TaReSi4 (C2/m, no. 12), (110) surface plane, 9.0 Å thick film; DFT-PBEsol; N(E) within ~0.2 eV of E_F: 0.420 states/eV per atom
RuFe2 (Fmmm, no. 69); PET-OMat-S (machine-learned potential); volume per atom: 12.7 Å³/atom
β-Li3PO4, Na_Li (site 1 of 2), site fraction 1/12; PBE0@PBE; calculated widest gap in the density of states around E_F: 8.287 eV; calculated gap between the highest occupied and lowest unoccupied levels: 8.287 eV; vs experiment: undoped Li3PO4 (γ, Pnma): band gap 8.0 eV (single crystal)
TiO2-II; DFT-PBE (remark: doubtful: it includes the strain energy of another functional's geometry); ΔH_f: -3.02 eV/atom; vs experiment: TiO2 (phase not stated): formation enthalpy -3.264 eV/atom (298 K)
Li2MnV3O8 (R3, no. 146); DFT-r2SCAN; calculated widest gap in the density of states around E_F: 0.460 eV; calculated gap between the highest occupied and lowest unoccupied levels: 0.460 eV
Cd3Ga2SnO8 (Cm, no. 8); DFT-PBE (remark: doubtful: it includes the strain energy of another functional's geometry); ΔH_f: -1.38 eV/atom
gray tin (Sn), (001) surface plane, H-passivated thin film, t = 14.9 Å; DFT-PBE; electron affinity: 4.66 eV
HfS3 (P21/m, no. 11), Ta_Hf, doped at 1 in 8, biaxially strained by +1.5% in the (001) plane; PBE+D3(BJ); a-axis length: 5.121 angstrom; lattice parameter b: 3.626 angstrom; lattice constant c: 8.774 angstrom; average bond length at the dopant site (8 nearest neighbors): 2.567 angstrom; atomic volume change ΔΩ/Ω_0: -0.339 %
BaSr2Ti3O9 (P3m1, no. 156); r²SCANh (remark: doubtful: it includes the strain energy of another functional's geometry); ΔH_mix relative to BaTiO3 (R3m) and SrTiO3 (R3m): 7.669 meV/atom
portlandite CaH2O2, sheet, 2-layer; r²SCAN+D3(BJ); IP: 5.12 eV
SnSi3CGe3 (Pmm2, no. 25), Ga_Sn, site fraction 1/4; DFT-r2SCAN; N(E) within ~0.4 eV of E_F: 0.135 states/eV per atom
PtPdTe2Se2 (Pm), neutral Te vacancy (next to 1 Pd and 2 Pt), 24-atom cell, from the pure elements; PET-OMat-S (machine-learned potential); ΔE_f: 1.58 eV